DFT results

Within r2SCAN+rVV10, ordered Cd₀.₅Zn₀.₅Te (Cm, no. 8) is found to have a modulus of rigidity (G) of 18.3 GPa, an elastic modulus (E) of 48.6 GPa, a Poisson's ratio ν of 0.33, a ρ_calc of 5.76 g cm⁻³, a bulk modulus (K) of 47.1 GPa and an A^U of 0.82.
LaYMg2Ag4 (R-3m) was studied in r²SCAN, where its modulus of rigidity (G) equals 15.7 GPa, its elastic modulus (E) equals 43.3 GPa, its Poisson's ratio ν equals 0.38, its ρ_calc equals 6.51 g cm⁻³, its bulk modulus (K) equals 56.1 GPa and its A^U equals 1.3.